## otherwise H-covered Si(110), band of the Si-H stretch of SiH bonded to Si (one mode per cell) at the reacting site after the step SiH2Cl* → SiH* + HCl(g) (at two bonded surface atoms (Si-SiH2Cl and Si-H)), 1.3 nm² cell
r2SCAN+rVV10 results
remark: not checked against measurements; this method's intensities are noisy on Si and Ge, and weak ones by twofold or more; the product may have lower forms
IR intensity per cell from the dynamic dipole normal to the surface: 9.3 km/mol

## NH2/NH-terminated β-Si3N4(0001) (6.0 NH2 nm⁻², 6.0 NH nm⁻²), band of the wag of NH2 bonded to Hf and Si (the 2nd highest in wavenumber of 3 such; one mode per cell) at the reacting site before the step N-HfCl3* + NH3 → N-HfCl2(NH2)* + HCl (earlier: HfCl4 binds at N-H and loses Cl as HCl), in-plane cell area of 1.5 nm²
rev-vdW-DF2 results
remark: not checked against measurements
IR intensity per cell from the dynamic dipole normal to the surface: 22 km/mol

## SiO2(101) (α-cristobalite, 4.9 single silanols/nm²), band of the rock of CH3 bonded to N (mixed with the antisymmetric N-C stretch of CH3 bonded to N; the 4th highest in wavenumber of 4 such; one mode per cell) at the reacting site after the step O-H* + SiMe2(NMe2)2 → O-SiMe2(NMe2)* + HNMe2, in-plane cell area of 1.6 nm²
DFT-PBEsol results
remark: not checked against measurements; the product may have lower forms; rough, from few k-points
IR intensity per cell summed over both in-plane directions: 2.3 km/mol